Simulation summary

V2O5 [Cmcm] by r2SCAN → ΔHf -2.42 eV per atom; vs measured: V2O5 (orthorhombic, Pmmn): formation enthalpy -1551 kJ/mol (298 K)
hexagonal CaZnSi [P63/mmc, no. 194] by r2SCAN → ΔHf -0.53 eV per atom
cubic TiNbMo2 [Fm-3m, no. 225] by r2SCAN → ΔHf -0.08 eV per atom
ZnSb2O4 [P42/mbc] by r2SCAN → ΔHf -1.48 eV per atom
orthorhombic RaPt2O4 [Pnma, no. 62] by r2SCAN → ΔHf -1.30 eV per atom
triclinic Re2SeS3 [P-1, no. 2] by r2SCAN → ΔHf -0.61 eV per atom
monoclinic Ga3Al [Cm, no. 8] by r2SCAN+rVV10 → ΔHf 0.03 eV per atom
triclinic NaVO3·H2O [P1, no. 1] by r2SCAN+rVV10 → ΔHf -1.86 eV per atom
tetragonal Ba4SbAsO [I4mm, no. 107] by r2SCAN+rVV10 → ΔHf -1.81 eV per atom
rhombohedral Mo3Te4 [R-3, no. 148] by r2SCAN+rVV10 → ΔHf -0.29 eV per atom
hexagonal Ba2RhGe [P-6m2, no. 187] by r2SCAN → ΔHf -0.54 eV per atom
tetragonal PrNi2As2 [P4/nmm, no. 129] by r2SCAN → ΔHf -0.89 eV per atom